Simulation summary

Within r2SCAN+U, scaled to measurement, MgHfF6 [Fm-3m, no. 225] is found to have an E_em(Mn²⁺) from r²SCAN+U of 2.12 eV.

Within r2SCAN+U, scaled to measurement, Sr3WO6 (tristrontium tungstate) [P2_1/c, no. 14] is found to have an E_em(Mn²⁺) from r²SCAN+U of 1.99 eV.

Pb3ZnNb2O9 (lead zinc niobate) [Cm, no. 8] was studied in r2SCAN+U, scaled to measurement, where its E_em(Mn²⁺) from r²SCAN+U equals 1.77 eV.

Within r2SCAN+U, scaled to measurement, CaAu2O4 [I4_1/a, no. 88] (remark: relaxed in a mixed state, so perhaps too high) is found to have an E_em(Mn²⁺) from r²SCAN+U of 2.31 eV.

Within r2SCAN+U, scaled to measurement, TlZnPO4 (thallium zinc phosphate) [P2_1, no. 4] is found to have an E_em(Mn²⁺) from r²SCAN+U of 1.82 eV.

Ca3In2O6 [Pmc2_1, no. 26] was studied in r2SCAN+U, scaled to measurement, where its E_em(Mn²⁺) from r²SCAN+U equals 1.86 eV.

Within r2SCAN+U, scaled to measurement, Mg3CdS4 [P-43m, no. 215] is found to have an E_em(Mn²⁺) from r²SCAN+U of 2.30 eV.

orthorhombic zinc silicon nitride was studied in r2SCAN+U, scaled to measurement, where its E_em(Mn²⁺) from r²SCAN+U equals 2.17 eV.

Within r2SCAN+U, scaled to measurement, CNGS (CNGS) is found to have an E_em(Mn²⁺) from r²SCAN+U of 2.06 eV.

Within r2SCAN+U, scaled to measurement, SrCaMgWO6 [Pc, no. 7] (remark: relaxed in a mixed state, so perhaps too high) is found to have an E_em(Mn²⁺) from r²SCAN+U of 1.53 eV.

orthorhombic calcium titanate [Pnma, no. 62] was studied in r2SCAN+U, scaled to measurement (remark: relaxed in a mixed state, so perhaps too high), where its E_em(Mn²⁺) from r²SCAN+U equals 2.47 eV.

dolomite-type MgSn(BO3)2 was studied in r2SCAN+U, scaled to measurement, where its E_em(Mn²⁺) from r²SCAN+U equals 1.94 eV.

TlZnF3 [Pm-3m, no. 221] was studied in r2SCAN+U, scaled to measurement, where its E_em(Mn²⁺) from r²SCAN+U equals 2.18 eV.

MgZn2S3 [Cmc2_1, no. 36] was studied in r2SCAN+U, scaled to measurement, where its E_em(Mn²⁺) from r²SCAN+U equals 2.33 eV.

Ba2CaWO6 (barium calcium tungstate) [I4/m, no. 87] was studied in r2SCAN+U, scaled to measurement, where its E_em(Mn²⁺) from r²SCAN+U equals 1.95 eV.

Within r2SCAN+U, scaled to measurement, LiCd2GaS4 [I-42m, no. 121] is found to have an E_em(Mn²⁺) from r²SCAN+U of 2.23 eV.

SrZnO2 (strontium zinc oxide) [Pnma, no. 62] was studied in r2SCAN+U, scaled to measurement, where its E_em(Mn²⁺) from r²SCAN+U equals 2.20 eV.

Within r2SCAN+U, scaled to measurement, Mg2SeS [P-4m2, no. 115] is found to have an E_em(Mn²⁺) from r²SCAN+U of 2.36 eV.

Within r2SCAN+U, scaled to measurement, MgCl6 [P-1, no. 2] is found to have an E_em(Mn²⁺) from r²SCAN+U of 1.57 eV.

Within r2SCAN+U, scaled to measurement, AgZn3GaS5 [P1] is found to have an E_em(Mn²⁺) from r²SCAN+U of 2.16 eV.

Rb4Ca3F10 [I4/mmm, no. 139] was studied in r2SCAN+U, scaled to measurement, where its E_em(Mn²⁺) from r²SCAN+U equals 2.16 eV.